Computed values

With DFT-r2SCAN, we obtain for tetragonal GaTa5B2 (space group I4/mcm) a G-modulus of 156 GPa and a Young's modulus E of 384 GPa.

With DFT-r2SCAN, we obtain for the (111) facet of monoclinic CdCu2SiTeS3 (space group Cm) a γ_surf of 0.4 J m⁻².

With DD-r2SCANH, we obtain for 2H-AlN a calculated electronic band gap of 6.7 eV. Experimentally, it has a band gap of 6.2 eV (wurtzite, 298 K).

Calculations on tetragonal V2TiN (space group P4/nmm) with DFT-r2SCAN yield a largest atomic magnetic moment of 0.92 μ_B, a μ0M of 0.00 T, an absolute spin polarisation at the Fermi level of 0.00 % and an E(lowest non-FM order) − E(FM) of -34 meV per magnetic atom.

With DFT-r2SCAN, we obtain for hexagonal Mn3Ti2Ge (space group P63/mmc) an incompressibility of 95 GPa.

With DFT-r2SCAN, we obtain for orthorhombic Ag2BaSiS4 (space group I222) a G-modulus of 18 GPa and a Young's modulus E of 49 GPa.

Calculations on cubic AlF3 (space group Pm-3m) with DFT-r2SCAN yield a formation enthalpy of -3.9 eV/atom. Experiment gives AlF3 (trigonal, R-3c) a formation enthalpy of -1510 kJ/mol, or -3.913 eV/atom (298.15 K).

Calculations on the (100) facet of orthorhombic SnZnN2 (space group Pna21) with r2SCAN+rVV10 yield a γ_surf of 1.9 J m⁻².

With r2SCAN+rVV10, we obtain for tetragonal ErOI (space group P4/nmm) a mass density of 7.46 g cm⁻³ and an energy above the lowest-energy combination of other phases of -131 meV atom⁻¹.

Calculations on triclinic RbH3P2O6 (space group P-1) with r2SCAN+rVV10 yield an average volume per atom of 13 Å^3/atom.

Calculations on orthorhombic Mo2BC (space group Cmcm) with the RPA on the rivals' mixture (on r2SCAN's orbitals) yield an energy above the mixture of competing phases (RPA) of 54 meV atom⁻¹.

Calculations on hexagonal Sn6Mn6Zr (space group P6/mmm) with DFT-r2SCAN yield a mass density of 7.69 g cm⁻³, an energy above the lowest-energy combination of other phases of 7 meV atom⁻¹, a cohesive energy of 3.57 eV/atom and a DOS at the Fermi level of 0.75 per eV per atom.